HISS run on O-vacancy defect near the interface of an amorphous ZrO₂ film on amorphous Al₂O₃, in the amorphous Al₂O₃, 0.1 Å away from interface 1 (remark: one site in one model; the glass itself may hold the carrier; the same calculation in HSE06 missed its lab check) finished: -1/-2 CTL referenced to the VBM of amorphous ZrO₂ = 5.82 eV